amorphous ternary oxide containing gallium and zinc in a mole ratio of 5 to 1, O atom (bonded to 2 Ga and 1 Zn; 3.69 Å from the defect) at an O vacancy holding two H (charge +2; as one H on metal and a hydroxyl; the missing O was bonded to 3 Ga; nearest metals Ga at 1.8 Å, Ga at 1.8 Å, Ga at 2.5 Å, Ga at 3.3 Å and Ga at 3.4 Å) / DFT-r2SCAN (remark: such values missed their lab check; a learned potential made the glass) / ¹⁷O quadrupolar coupling constant C_Q: 5.23 MHz / asymmetry parameter η of the electric field gradient tensor: 0.53
adlayer of acac on Ir(100), 1.86 nm² cell, acac: acetylacetonate / rev-vdW-DF2 (remark: not checked against measurements; at best metastable in rev-vdW-DF2; lies above a mixture of thinner and denser layers in rev-vdW-DF2) / mean formation energy per adsorbate at 3.8 per nm², referenced to CH₄(g), H₂O(g) and H₂(g): 4.55 eV
hexagonal La₂O₃, F(O)-Zr(La), energetically preferred configuration in each charge state / DD-r2SCAN (remark: not checked against measurements) / charge-state transition level (+1/0) referenced to the VBM: 5.23 eV / pressure coefficient of the (+1/0) charge transition level with respect to the valence band edge: 8 meV/GPa / ∂(E_CBM − ε(+1/0))/∂P: -5 meV/GPa
a-HfO₂/a-InGa₃Zn₂O₈ stack, O atom (bonded to 2 Ga at 1.87 to 1.89 Å and 1 Ti at 2.12 Å; bonded to the added Ti; 4.1 Å into the amorphous InGa3Zn2O8 from the interface) at Ti on Ga's site with added H (charge +2; 2.7 Å into the amorphous InGa3Zn2O8 from the interface) in a stack / HSE06 ΔSCF (remark: atoms' shifts narrowly missed their lab check; one small model of the interface; includes a wider rearrangement of the stack) / O 1s core-level shift (CLS) referenced to the same atom in the defect-free cell: -0.82 eV